{"formula": "oxygen transfer to the surface (WO2* → WO* + O*) on tetragonal WSi2(112) with Si termination and an initial O adatom density of 12.1 nm⁻²", "case": "cell cross-section 1.24 nm^2", "xc": "optB88-vdW//rev-vdW-DF2", "remark": "the same calculation in rev-vdW-DF2 missed its lab check on clean surfaces' barriers; the surface itself rearranges; the layer rearranges into a higher form than its reference, and a lower one may exist; an adsorbed state may be short-lived; may include a further rebuilding of the surface; no saddle, and the path may rise further", "maximum energy along the proposed reaction path, relative to the adsorbed reactant [eV]": 2.13}
{"formula": "HCOOH* → COOH* + H* on Ru(10-15) with 2.4 Me-amd per nm²", "case": "1.69 nm² cell, Me-amd: N,N'-dimethylacetamidinate", "xc": "rev-vdW-DF2", "remark": "this method missed its lab check on clean surfaces' barriers; no saddle, as the path falls straight to the products", "maximum energy along the proposed reaction path, relative to the adsorbed reactant [eV]": 0.10, "peak energy of the proposed pathway relative to the adsorbed products at infinite separation [eV]": 1.12}
{"formula": "the reaction Ni(CH2CHCH2)(Cp)* → Ni(Cp)* + CH2CHCH2* on Ni-terminated δ-Ni2Si(100) (axes b < a < c) precovered with 22.9 Ni per nm²", "case": "1.05 nm² cell", "xc": "RPBE//rev-vdW-DF2", "remark": "an adsorbate's ring lies on the surface, and has nearly left its metal; an adsorbed state may be short-lived; the barrier may be too high, as the path starts above the reactants' lowest state; the program warned about an electronic state; no saddle was found on the path", "maximum energy along the proposed reaction path, relative to the adsorbed reactant [eV]": 0.26}
{"formula": "reaction Mo(CO)3* → Mo(CO)2* + CO* on Mo/Si-terminated tetragonal MoSi2(110)", "xc": "r2SCAN+rVV10//rev-vdW-DF2", "remark": "the same calculation in rev-vdW-DF2 missed its lab check; no saddle, and the path may rise further", "maximum energy along the proposed reaction path, relative to the adsorbed reactant [eV]": 0.68}